crystal & space group & case & functional & remark & result \\
\hline
CrMoCN & R3m & - & PET-OMat-S (machine-learned potential) & - & lowest optical phonon at the zone centre (negative if imaginary) 188.9 cm⁻¹ \\
orthorhombic Ti$_{2}$W$_{5}$ & Fmmm, #69 & - & PET-MAD-S 1.6 (machine-learned potential) & - & lowest optical phonon at the zone centre (negative if imaginary) 35.41 cm⁻¹ \\
rhombohedral AlO$_{3}$Y & R32, #155 & - & MACE-MPA-0 (machine-learned potential) & - & lowest optical phonon at the zone centre (negative if imaginary) 129.1 cm⁻¹ \\
Zn2AsBr & P3m1 & - & PET-OMat-S (machine-learned potential) & - & lowest optical phonon at the zone centre (negative if imaginary) 41.17 cm⁻¹ \\
orthorhombic MoTi & Cmmm, #65 & +2% axial strain in the [001] direction & EAM (force field) & doubtful: it relaxed to a cell whose proportions differ from the given one's by over 8% & lowest optical phonon at the zone centre (negative if imaginary) 104.5 cm⁻¹ \\
monoclinic HfO$_{6}$TiZn$_{2}$ & C2/m, #12 & - & MACE-MPA-0 (machine-learned potential) & - & lowest optical phonon at the zone centre (negative if imaginary) -209.2 cm⁻¹ \\
Be2RuPt & P4/mmm & +1.2% shear strain between [100] and [001] & PET-OMAD-S (machine-learned potential) & - & lowest optical phonon at the zone centre (negative if imaginary) 110.5 cm⁻¹ \\
2H β-GaSe & - & - & LDA & - & lowest optical phonon at the zone centre (negative if imaginary) 22.06 cm⁻¹ \\
Cl$_{2}$Co & - & isolated sheet, both in-plane lattice constants changed by +1.2% & LDA & - & lowest optical phonon at the zone centre (negative if imaginary) 158.3 cm⁻¹ \\
KNaH2S2 & Pm & -1.5% biaxial strain in the (001) plane & PBE & - & lowest optical phonon at the zone centre (negative if imaginary) 41.83 cm⁻¹; mean electronic relative permittivity 3.003; long-wavelength refractive index (mean over directions) 1.733 \\
PbSi4Ge5 & I-4m2 & - & r2SCAN & - & lowest optical phonon at the zone centre (negative if imaginary) 39.07 cm⁻¹ \\
trigonal Si$_{3}$Sn & P3m1, #156 & under an applied pressure of 3 GPa & PBEsol & - & lowest optical phonon at the zone centre (negative if imaginary) 54.92 cm⁻¹ \\
trigonal AlAs$_{2}$Ga$_{2}$P & P3m1, #156 & (11$\bar{2}$0) in-plane biaxial strain of +0.75% & r2SCAN & - & lowest optical phonon at the zone centre (negative if imaginary) 61.18 cm⁻¹; mean electronic relative permittivity 9.832; long-wavelength refractive index (mean over directions) 3.135 \\
pyrite-type MgTe$_{2}$ & Pa$\bar{3}$, #205 & (111) in-plane biaxial strain of +1.5% & PET-OMat-S+D3(BJ) (machine-learned potential) & - & lowest optical phonon at the zone centre (negative if imaginary) 56.50 cm⁻¹ \\
Pb2SSe & P4/nmm & - & r2SCAN+rVV10 & - & lowest optical phonon at the zone centre (negative if imaginary) 13.17 cm⁻¹ \\
Al2CS & R3m & - & PBE & - & lowest optical phonon at the zone centre (negative if imaginary) 147.5 cm⁻¹; mean electronic relative permittivity 7.014 \\
cubic Fe$_{2}$O$_{6}$Rb & Fd$\bar{3}$m, #227 & - & PET-OMat-S (machine-learned potential) & - & lowest optical phonon at the zone centre (negative if imaginary) 93.91 cm⁻¹ \\
tetragonal Ge$_{3}$Si$_{3}$VW$_{2}$ & I4mm, #107 & - & PET-OMat-S (machine-learned potential) & - & lowest optical phonon at the zone centre (negative if imaginary) 93.04 cm⁻¹ \\
GeSi7 & Pmm2 & - & GFN1-xTB (tight binding) & - & lowest optical phonon at the zone centre (negative if imaginary) 92.38 cm⁻¹ \\
rhombohedral As$_{3}$Ga$_{7}$P$_{4}$ & R3m, #160 & - & GFN1-xTB (tight binding) & - & lowest optical phonon at the zone centre (negative if imaginary) 33.88 cm⁻¹ \\
trigonal C$_{3}$Ta$_{2}$Zr & P$\bar{3}$m1, #164 & +2.4% axial strain in the [0001] direction & r2SCAN & - & lowest optical phonon at the zone centre (negative if imaginary) 88.65 cm⁻¹ \\
orthorhombic MnTi$_{3}$ & Cmmm, #65 & - & PET-OMat-S (machine-learned potential) & - & lowest optical phonon at the zone centre (negative if imaginary) -58.76 cm⁻¹ \\
Cd3ZnSe4 & Pm & at 2 GPa & Stillinger-Weber (force field) & - & lowest optical phonon at the zone centre (negative if imaginary) 72.63 cm⁻¹ \\
cubic Al$_{2}$GaK & F$\bar{4}$3m, #216 & - & PBEsol & - & lowest optical phonon at the zone centre (negative if imaginary) 106.7 cm⁻¹ \\
Sn2Si4C5Ge & Pm & - & PET-OMAD-S (machine-learned potential) & - & lowest optical phonon at the zone centre (negative if imaginary) 81.04 cm⁻¹ \\
TaNbC2 & P4/mmm & +1.5% uniaxial strain along [110], other dimensions held & PET-OMat-S (machine-learned potential) & - & lowest optical phonon at the zone centre (negative if imaginary) 157.2 cm⁻¹ \\
ScYN2 & R-3m & - & PBEsol & - & lowest optical phonon at the zone centre (negative if imaginary) 123.6 cm⁻¹ \\
GaInSe$_{2}$ & - & isolated sheet & LDA & - & lowest optical phonon at the zone centre (negative if imaginary) 44.31 cm⁻¹ \\
rhombohedral GeTe & - & (0001) plane strained biaxially by +3%, remaining dimensions unchanged & WC & - & lowest optical phonon at the zone centre (negative if imaginary) 37.18 cm⁻¹ \\
alpha-AgAlO$_{2}$ & - & - & PET-OMat-S (machine-learned potential) & - & lowest optical phonon at the zone centre (negative if imaginary) 104.5 cm⁻¹ \\
Th2SbN2 & I4/mmm & -2% biaxial strain in the (001) plane & PBEsol & - & lowest optical phonon at the zone centre (negative if imaginary) 73.69 cm⁻¹ \\
rhombohedral MoSTe & R3m, #160 & -1% axial strain in the [1$\bar{1}$00] direction & rVV10 & - & lowest optical phonon at the zone centre (negative if imaginary) 152.6 cm⁻¹ \\